gas-phase dissociative electron attachment e⁻ + pyrimidine → C4H3N2⁻ (SMILES [c]1cncnc1) + H; PBE0-D3(BJ)//ωB97X-D3(BJ) (remark: not checked against measurements); thermochemical onset at 0 K 3.08 eV
hydroxylated monoclinic HfO2(001), with 7.6 bridging OH per nm², O atom (in C5H7O2; bonded to C; accepting 2 H bonds from O) of reacted acetylacetone (enol) (split into C5H7O2 (on Hf) and H (on O)), coverage 0.95 per nm²; HSE06 ΔSCF on r2SCAN+rVV10 geometries (remark: its lab check passed, but had no case like this; other products may be lower); O 1s BE (vs. E_vac of the adsorbate-free surface, one-point calibration to experiment) 536.14 eV; ΔEB(O 1s) relative to the substrate line 0.83 eV